Computed values

At the r²SCAN+U level, Li1 Ni2 O10 P3 (space group #11) (at 300 K) shows a lattice thermal conductivity (a) of 5.9 W/(m K), a lattice thermal conductivity (b) of 4.6 W/(m K) and a lattice thermal conductivity (c) of 6.1 W/(m K).
According to r2SCAN meta-GGA, F6 Mg1 Pd1 (space group #163) (at 600 K) has a lattice thermal conductivity of 3.7 W/(m K), an isotopically pure lattice thermal conductivity of 3.8 W/(m K), a lattice thermal conductivity in 100 nm grains of 3.2 W/(m K), a lattice thermal diffusivity of 1.1 mm²/s, an isochoric heat capacity of 3.31 MJ/(m³ K) and a heat capacity weighted anharmonic linewidth percent of frequency of 4.1.
At the r2SCAN meta-GGA level, Ir1 Sn4 (space group #152) (at 600 K) (remark: metallic, and in good metals electrons carry most of the heat; the lattice part leaves out scattering by electrons, so may be too high) shows a lattice thermal conductivity of 1.6 W/(m K), an isotopically pure lattice thermal conductivity of 1.6 W/(m K), a lattice thermal conductivity in 100 nm grains of 1.1 W/(m K), a lattice thermal diffusivity of 0.88 mm²/s, an isochoric heat capacity of 1.76 MJ/(m³ K) and a heat capacity weighted anharmonic linewidth percent of frequency of 3.2.
According to r2SCAN meta-GGA, BaGe4O9 (space group P321) (at 300 K) has a lattice thermal conductivity of 3.4 W/(m K), an isotopically pure lattice thermal conductivity of 3.4 W/(m K), a lattice thermal conductivity in 100 nm grains of 2.6 W/(m K), a lattice thermal diffusivity of 1.5 mm²/s, an isochoric heat capacity of 2.23 MJ/(m³ K) and a heat capacity weighted anharmonic linewidth percent of frequency of 1.4.
According to r2SCAN meta-GGA, O3-type NaCrS2 (space group R-3m) (at 300 K) has a lattice thermal conductivity of 9.5 W/(m K), an isotopically pure lattice thermal conductivity of 9.6 W/(m K), a lattice thermal conductivity in 100 nm grains of 7.5 W/(m K), a lattice thermal diffusivity of 4.6 mm²/s, an isochoric heat capacity of 2.09 MJ/(m³ K) and a heat capacity weighted anharmonic linewidth percent of frequency of 1.0.
At the r²SCAN+U level, Ca2 Co1 Nb1 O6 (space group #14) (at 600 K) shows a lattice thermal conductivity of 4.2 W/(m K), an isotopically pure lattice thermal conductivity of 4.2 W/(m K), a lattice thermal conductivity in 100 nm grains of 3.4 W/(m K), a lattice thermal diffusivity of 1.2 mm²/s, an isochoric heat capacity of 3.48 MJ/(m³ K) and a heat capacity weighted anharmonic linewidth percent of frequency of 3.9.
In experiments on MgSiO3 (Pnma), the thermal conductivity is 5.1 W/(m K) (perovskite, polycrystal, 298 K, thermal diffusivity) and the thermal conductivity is 5.1 W/(m K) (perovskite, 300 K, dense body). According to r2SCAN meta-GGA, bridgmanite (MgSiO3) (space group Pnma) (at 300 K) has a lattice thermal conductivity (a) of 15 W/(m K), a lattice thermal conductivity (b) of 16 W/(m K) and a lattice thermal conductivity (c) of 16 W/(m K).
According to r²SCAN+U, Co1 O12 Ru2 Sr6 (space group #12) (at 300 K) has a lattice thermal conductivity of 3.1 W/(m K), an isotopically pure lattice thermal conductivity of 3.1 W/(m K), a lattice thermal conductivity in 100 nm grains of 2.4 W/(m K), a lattice thermal diffusivity of 1.2 mm²/s, an isochoric heat capacity of 2.49 MJ/(m³ K) and a heat capacity weighted anharmonic linewidth percent of frequency of 3.1.
At the r2SCAN meta-GGA level, HoBi2O4I (space group P4/mmm) (at 600 K) shows a lattice thermal conductivity (a) of 3.5 W/(m K), a lattice thermal conductivity (b) of 3.5 W/(m K) and a lattice thermal conductivity (c) of 0.74 W/(m K).
According to r²SCAN+U, epsilon-FeO(OH) (at 600 K) has a lattice thermal conductivity (a) of 7.8 W/(m K), a lattice thermal conductivity (b) of 4.8 W/(m K) and a lattice thermal conductivity (c) of 5.9 W/(m K).
At the r2SCAN meta-GGA level, Au1 O4 P1 (space group #15) (at 600 K) shows a lattice thermal conductivity of 5.0 W/(m K), an isotopically pure lattice thermal conductivity of 5.0 W/(m K), a lattice thermal conductivity in 100 nm grains of 3.6 W/(m K), a lattice thermal diffusivity of 2.0 mm²/s, an isochoric heat capacity of 2.53 MJ/(m³ K) and a heat capacity weighted anharmonic linewidth percent of frequency of 3.4.
According to r²SCAN+U, ZrWO4 (space group I41/amd) (at 600 K) has a lattice thermal conductivity of 7.4 W/(m K), an isotopically pure lattice thermal conductivity of 7.4 W/(m K), a lattice thermal conductivity in 100 nm grains of 6.2 W/(m K), a lattice thermal diffusivity of 2.0 mm²/s, an isochoric heat capacity of 3.61 MJ/(m³ K) and a heat capacity weighted anharmonic linewidth percent of frequency of 5.4.